DFT results

Within HSE, the (0001) face of rhombohedral Co3Fe4 [R-3m, #166] (11.3 Å slab) is found to have an electron work function of 3.85 eV. Within GGA-PBEsol, the (11-20) face of hexagonal AgAu3 [P-6m2, #187] (5.7 Å slab) is found to have an electron work function of 4.92 eV.